DFT results

triclinic C12H16Cl2CuN4O8 (P-1)
functional: r²SCAN+rVV10 shifted to the HSE06 gap
refractive index at long wavelengths: 1.69
electronic permittivity: 2.84
refractive index at 589 nm: 1.71
birefringence at long wavelengths: 0.217
birefringence at 589 nm: 0.235
Abbe number: 42

orthorhombic CaCo2B6 (Immm)
functional: r2SCAN
field gradient Vzz (Ca): -0.45 ×10²¹ V/m²
field gradient's asymmetry (Ca): 0.88
quadrupole coupling size (Ca): 0.443 MHz
highest NQR line (Ca): 0.087 MHz
field gradient Vzz (Co): -2.60 ×10²¹ V/m²
field gradient's asymmetry (Co): 0.61

monoclinic LiTi(CO3)(PO4) (P2_1)
functional: HSE06
calculated least direct gap: 4.82 eV
calculated band gap with spin-orbit coupling: 4.72 eV

tetragonal LaNiB4 (I4/mmm)
functional: r2SCAN
elastic constant (C11): 347 GPa
elastic constant (C12): 108 GPa
elastic constant (C13): 71.0 GPa
elastic constant (C33): 440 GPa
elastic constant (C44): 139 GPa
elastic constant (C66): 162 GPa

tetragonal Mg3Ag2Ga (P4/mmm)
functional: r2SCAN
interband ε2 (3 eV): 5.9
interband ε2 (5 eV): 1.9

Li2CaAl2Ge2 (R-3m)
functional: r2SCAN
states at the Fermi level per eV per atom of its element (Ca 3d): 0.23
states at the Fermi level per eV per atom of its element (Al 3p): 0.076
states at the Fermi level per eV per atom of its element (Ge 4s): 0.025
states at the Fermi level per eV per atom of its element (Ge 4p): 0.085

rhombohedral ordered K0.5Na0.5Cl (R-3m)
functional: r²SCAN+rVV10
electron density of states mass: 0.43 m_e
effective density of conduction states at 300 K: 7e+18 per cm³
distance to the next conduction band: 2.02 eV
hole mass: 3.8 m_e
hole density of states mass: 5.6 m_e
effective density of valence states at 300 K: 3.3e+20 per cm³

orthorhombic Zr2PdGa (Amm2)
functional: r2SCAN
permittivity at 633 nm (ε1): 0.34
permittivity at 633 nm (ε2): 19

rhombohedral Y2RuGa3 (R-3m)
functional: r2SCAN
unscreened plasma energy of free electrons: 4.02 eV
least unscreened plasma energy over polarisations: 3.53 eV
lowest plasmon: 14.76 eV
sunlight absorbed by an opaque piece: 44 %
daylight through a 10 nm film: 29 %
width of hyperbolic range: 0.00 eV

orthorhombic La3UO7 (Cmcm)
functional: r²SCAN+U
mean Bader basin volume (La): 18.8 Å³
mean Bader basin volume (U): 15.9 Å³
mean Bader basin volume (O): 15.2 Å³

orthorhombic CaY5Ag6 (Cmmm)
functional: r2SCAN
plasma frequency: 4.27 eV
rms Fermi velocity: 5.33 ×10⁵ m/s
resistivity times mean free path: 15.2 ×10⁻¹⁶ Ω m²
lowest plasma frequency: 4.06 eV
highest plasma frequency: 4.38 eV
resistivity times mean free path along best axis: 14.6 ×10⁻¹⁶ Ω m²

monoclinic C12H14Br2CuN2 (P2_1/c)
functional: r²SCAN+rVV10
electrons per atom (filled shells, C 2p): 2.9
band centre from the valence band top (filled shells, C 2p): -5.42 eV
electrons per atom (filled shells, Br 4p): 5.6
band centre from the valence band top (filled shells, Br 4p): -1.43 eV

TiMnAl6 (P4/mmm)
functional: r2SCAN
field gradient Vzz (Ti): -2.13 ×10²¹ V/m²
field gradient's asymmetry (Ti): 0.00
quadrupole coupling size (Ti): 12.7 MHz
highest NQR line (Ti): 2.73 MHz
field gradient Vzz (Mn): -3.20 ×10²¹ V/m²
field gradient's asymmetry (Mn): 0.00

tetragonal Cr2Ni9Sn (P4/mmm)
functional: r2SCAN
formation energy: -0.01 eV/atom

trigonal HfVBr6 (P-31m)
functional: r²SCAN+U+rVV10
energy above hull: 14 meV/atom
density: 4.90 g/cm³
formation energy with spin-orbit coupling: -1.417 eV/atom

hexagonal Eu3N2Cl (P6_3/mmc)
functional: HSE06
calculated band gap: 0.34 eV

tetragonal Ba2Cu4GaGe3 (P-4m2)
functional: r2SCAN
mean Bader charge (Ba): 1.23 e
mean Bader charge (Cu): -0.24 e
mean Bader charge (Ga): -0.02 e
mean Bader charge (Ge): -0.49 e

triclinic RbHSeO4 (P1)
functional: r2SCAN
elastic constant (C44): 5.7 GPa
elastic constant (C55): 17.5 GPa
elastic constant (C66): 6.5 GPa
elastic constant (C14): -0.1 GPa
elastic constant (C15): -2.1 GPa
elastic constant (C16): -0.6 GPa

rhombohedral BiCu3Se3 (R-3)
functional: HSE06
calculated band gap: 1.30 eV

cubic NbWFe4 (F-43m)
functional: r2SCAN
electrons per atom (filled shells, Nb 4d): 4.4
band centre from the Fermi level (filled shells, Nb 4d): -2.45 eV
electrons per atom (filled shells, W 5d): 5.1
band centre from the Fermi level (filled shells, W 5d): -2.32 eV
electrons per atom (filled shells, Fe 3d): 6.7
band centre from the Fermi level (filled shells, Fe 3d): -2.73 eV

Sc4Pd3Zn2 (C2/m)
functional: r2SCAN
elastic constant (C44): 37.2 GPa
elastic constant (C55): 26.0 GPa
elastic constant (C66): 48.1 GPa
elastic constant (C15): -0.4 GPa
elastic constant (C25): -5.2 GPa
elastic constant (C35): -5.5 GPa

orthorhombic YRhCu4 (Cmmm)
functional: r2SCAN
nearest neighbours (Cu–Cu): 2.42 Å
nearest neighbours (Rh–Cu): 2.57 Å
nearest neighbours (Y–Cu): 2.91 Å

tetragonal NaAgThBr6 (P4_2nm)
functional: r²SCAN+rVV10
calculated least direct gap with spin-orbit coupling: 3.43 eV

monoclinic PdPt2Bi4 (C2/m)
functional: r²SCAN+rVV10
remark: metallic, and in good metals electrons carry most of the heat
bulk over shear modulus: 3.00
longitudinal sound speed: 3.00 km/s
transverse sound speed: 1.44 km/s
mean sound speed: 1.62 km/s
Debye temperature: 166 K
minimum lattice thermal conductivity: 0.39 W/(m K)

LaAuZnP2 (P3m1)
functional: r2SCAN
band centre from the valence band top (filled shells, Zn 3d): -8.13 eV
electrons per atom (filled shells, P 3p): 4.1
band centre from the valence band top (filled shells, P 3p): -3.74 eV

orthorhombic LiY(CN2)2 (Pbcn)
functional: r2SCAN
field gradient Vzz (C): -4.21 ×10²¹ V/m²
field gradient's asymmetry (C): 0.04

Ba8In2Bi (C2/m)
functional: r2SCAN
states at Fermi level with spin-orbit coupling: 0.47 per eV per atom

tetragonal Fe4CoAl5 (P4/mmm)
functional: r2SCAN
net magnetic moment: 0.00 μB/atom

BaSr2MnSe4 (Cmcm)
functional: r²SCAN+rVV10
volume: 30.0 Å³/atom

tetragonal DyNi10Si2 (P4/nmm)
functional: r2SCAN
states at the Fermi level per eV per atom of its element (Dy 5d): 0.19
states at the Fermi level per eV per atom of its element (Ni 3d): 0.81
states at the Fermi level per eV per atom of its element (Si 3p): 0.22

rhombohedral La7FeBr12 (R-3)
functional: r²SCAN+rVV10
energy above hull: 44 meV/atom
cohesive energy: 4.46 eV/atom
density: 4.82 g/cm³

orthorhombic CrMnFe14 (Cmmm)
functional: r2SCAN
site moments (Cr): -2.85 μB
site moments (Mn): 3.15 μB